According to GGA-PBEsol, the EuHfS3(100) surface [Pnma, #62] (14.1 Å thin film) has a work function φ of 4.27 eV.
According to r²SCAN, Cd at the Mg position (Cd_Mg) in MgY4Ga3 [P4/mmm, #123] (on 1 of 4 sublattice sites) has a substitution energy of -0.59 eV.